{"formula": "Yb3Ag2HgGe3", "sg": "#46", "xc": "SevenNet-l3i5 (machine-learned potential)", "G_H [GPa]": 24.48, "VRH Young's modulus [GPa]": 64.27, "maximum phonon frequency at Γ (simulation cell) [cm⁻¹]": 167.2, "relative energy vs. Amm2 ordering [meV atom⁻¹]": 3.802, "Voigt-Reuss-Hill Poisson ratio ν_VRH": 0.313, "polycrystalline longitudinal sound velocity [km/s]": 3.047}
{"formula": "Li2HgSiS3Se", "sg": "#8", "xc": "GGA-PBEsol", "G_H [GPa]": 17.23, "VRH Young's modulus [GPa]": 45.58, "Voigt-Reuss-Hill Poisson ratio ν_VRH": 0.323, "polycrystalline longitudinal sound velocity [km/s]": 3.997, "v_t (polycrystal) [km/s]": 2.044}